First-principles data

## bismuth-I, (0001) face, film thickness 11.5 Å
DFT (LDA) results
work function: 4.50 eV
experiment: Bi (R-3m): work function 4.23 eV (photoelectric)

## GeSiO₄ [C2]
DFT-r2SCAN results
volume: 16.6 Å³/atom

## Sr₂MgWO₆ (strontium magnesium tungstate) [I4/m], (1 0 0) face, film thickness 11.1 Å
DFT-PBEsol results
ionization energy: 5.47 eV

## SnGe₂O₆ [C2]
HSE06+D3(BJ) results
theoretical widest gap near the Fermi level: 4.549 eV
theoretical gap between filled and empty levels: 4.549 eV

## orthorhombic magnesium silicon nitride
PET-MAD-S 1.6 (machine-learned potential) results
volume: 10.6 Å³/atom

## Cd₃S₂Se [Imm2], neutral missing Cd atom (next to 2 S and 2 Se), 30-atom supercell, referenced to the pure elements
DFT-PBEsol results
formation energy: 3.33 eV

## NbTa₂Ge₆ [C222]
DFT-PBE results
density of states within about 0.4 eV of the Fermi level: 0.346 states/eV per atom
energy of mixing from TaGe2 and NbGe2 in the P6222 structure: -1.193 meV/atom

## Ta₃Ge₅Si [C2], neutral missing Ta atom (next to 9 Ge and 1 Si), 27-atom supercell, referenced to the pure elements
DFT-PBEsol results
remark: doubtful: it includes the strain energy of another functional's geometry
formation energy: 2.54 eV

## Sn₂Ni₂Cu₃Ag [Pm], neutral missing Sn atom (site 2 of 2), supercell size: 32 atoms
DFT-r2SCAN results
density of states within about 0.4 eV of the Fermi level: 0.440 states/eV per atom

## Mn₃MgLi₂O₈ [R3̄m], Fe atom occupying a Mn lattice site, substituted fraction x = 1/6
DFT-PBE results
net spin moment of the cell: 17 μB
largest spin moment on one atom: 2.461 μB

## GeSi₂O₆ [C2], neutral missing O atom (site 2 of 3), 36-atom supercell, referenced to the pure elements
SevenNet-l3i5 (machine-learned potential) results
formation energy: 4.28 eV

## NiCu₃ [Pm3̄m], (1 1 1) face, film thickness 8.2 Å
EAM (force field) results
surface energy: 2.20 J/m2